Crystal & System & Theory & Remark & Result \\
\hline
substitutionally Cl-doped Zn2SnO4 (P4122) (6.25% of O sites, 3.1×10²¹ cm⁻³) & periodic array of neutral dopants, site beside 3 Zn and 1 Sn, at the undoped r2SCAN lattice, no spin-orbit coupling & HSE06 on r2SCAN geometries & not checked against measurements & band velocity relative to the undoped band's (corrected for the array's band folding, at the Fermi surface) 0.99; spectral weight kept by the unfolded band (at the Fermi surface) 89 %; share of the band on Cl (at the Fermi surface) 3.8 %; share of the band on the replaced atom before doping (at the Fermi surface) 3.4 % \\
the aqueous cleavage of the Al-As bond of AlCl2(H2O)-AsH2 (a cluster model of AlAs) by HCl & 3 further explicit waters, etchant at 1 mol/L, its parts already together, a path on which the metal first binds the new group & ωB97M-V/SMD//B3LYP-D4 & this method missed its lab check; the metal has fewer neighbors than in many solids, so may react far more easily than its film; the metal may hold too few waters; ωB97M-V's barriers on metals are below measured ones & Gibbs energy barrier at 25 °C (largest rise from the reactants or any minimum reached first) 47.5 kJ/mol; log10 of the Eyring rate per bond in s⁻¹ (25 °C, 1 mol/L of preassociated etchant) 4.5 \\